{"formula": "monoclinic BaGa2As2", "sg": "P21/c", "xc": "r2SCAN+rVV10", "K_0 [GPa]": 45}
{"formula": "MgRh2Ge2O8", "sg": "Imm2", "xc": "r2SCAN+U", "K_0 [GPa]": 153}
{"formula": "monoclinic Mg3Ga2Se6", "sg": "C2", "xc": "r²SCAN", "K_0 [GPa]": 41}
{"formula": "cubic LiCu2Si", "sg": "Fm-3m", "xc": "r²SCAN", "K_0 [GPa]": 117}
{"formula": "FeOBr", "sg": "Pmmn", "xc": "r2SCAN+U", "K_0 [GPa]": 31}
{"formula": "Gd3GaS6", "sg": "Cmc21", "xc": "r²SCAN", "K_0 [GPa]": 67}
{"formula": "tetragonal Tb2MgGe2", "sg": "P4/mbm", "xc": "r²SCAN", "K_0 [GPa]": 79}
{"formula": "cubic BaNbO3", "xc": "r2SCAN+rVV10", "K_0 [GPa]": 190}
{"formula": "CuInSiTe4", "sg": "I-4", "xc": "r²SCAN", "K_0 [GPa]": 32}
{"formula": "orthorhombic NaErTi2O6", "sg": "Pmc21", "xc": "r2SCAN+rVV10", "K_0 [GPa]": 173}
{"formula": "CdSiAsP", "sg": "I212121", "xc": "r²SCAN", "K_0 [GPa]": 75}
{"formula": "rhombohedral Bi10Te3", "sg": "R-3m", "xc": "r2SCAN+D4", "K_0 [GPa]": 31}